BEEF-vdW run on HfLi2P2 (P-3m1) finished: density of states within about 0.2 eV of the Fermi level = 0.068 states/eV per atom, shear modulus (Hill average) = 45.52 GPa, Young's modulus (Hill average) = 113.1 GPa, elastic constant C11 = 141.9 GPa, elastic constant C12 = 46.94 GPa, elastic constant C13 = 40.18 GPa
r2SCAN meta-GGA run on Al3Ag2 (I4/mmm), lattice fixed to that of Ru2Al3 finished: density of states within about 0.2 eV of the Fermi level = 0.379 states/eV per atom, Drude plasma energy (mean over directions) = 8.286 eV, Drude plasma energy (in the basal plane) = 8.869 eV, Drude plasma energy (along c) = 6.973 eV, resistivity times mean free path, ρλ (mean over directions) = 7.381 10⁻¹⁶ Ω m², resistivity times mean free path, ρλ (in the basal plane) = 6.761 10⁻¹⁶ Ω m²
HSEsol run on ZnAuPd (Cm), -0.75% equibiaxial strain in (001) finished: density of states within about 0.2 eV of the Fermi level = 0.185 states/eV per atom, energy relative to the unstrained cell = 1.326 meV/atom, mean in-plane stress, positive in tension = -1.801 GPa
v2-sregTM run on AlAg5 (P4/mmm), uniaxial strain ε = -0.75% along [100] finished: density of states within about 0.2 eV of the Fermi level = 0.286 states/eV per atom